| Formula | System | Functional | Remark | Energy relative to the polar form [meV per 5-atom cell] |
|---|---|---|---|---|
| monolayer α-In2Se3-type Ga2S2Se whose planes run S, Ga, Se, Ga, S from the bottom | in a form with sixfold metals and the middle anion off-centre, on the polar form's lattice | GGA-PBEsol | not checked against measurements | 67.91 |
| α-In2Se3-type monolayer AlInS3 (S-Al-S-In-S, bottom to top) | the polar form is the one with its fourfold metal below, in a form with sixfold metals and the middle anion off-centre, on the polar form's lattice | LDA | not checked against measurements | 65.92 |